Computed values

Compound & Symmetry & Case & Theory & Remark & Result \\
\hline
Tb2S3 & Pnma & Mg on Tb's site, site 4c at 0.01 0.25 0.19 & DFT-HSE06 & 4f levels left out & charge-state transition level (+1/-1) referenced to the VBM 0.43 eV; charge-state transition level (+1/-1) under the CBM 0.89 eV \\
Ca(211) & No. 229 & outermost layer Ca, subsurface Ca & DFT-r2SCAN & - & perpendicular relaxation of the outermost calcium atoms away from the slab's central plane -0.30 Å \\
MgP$_{4}$(001) & No. 14 & outermost layer P, subsurface 2 P, from the bulk band edges & DFT-HSE06 & - & ionisation energy 5.56 eV \\
Ag2CrO2 & P-3m1 & (0001) surface, ending in O over Cr and, on the other side, ending in Ag over Ag & DFT-r2SCAN & - & mean surface energy γ 0.87 J m-2; directionally averaged mean tensile surface stress f 1.2 N/m \\